{"compound": "Sr3CaIr", "space_group": "C2/c", "method": "r²SCAN+rVV10", "dNN(Ca–Ir) [Å]": 2.80, "dNN(Sr–Ir) [Å]": 2.86}